Computed values

| Formula | System | Method | Remark | ΔE_rxn per molecule (vs uncoated surface + gas, negative if favourable) [eV] | Work function of the bare surface [eV] |
|---|---|---|---|---|---|
| bare (111)-oriented copper surface | ordered monolayer of the carboxylic acid C19H38O2 (R-COOH → RCOO* + ½ H2, R = octadecyl), 4.55 molecules/nm², 1 per cell | r²SCAN+rVV10 on rev-vdW-DF2 geometries | not checked against measurements | -2.30 | 4.94 |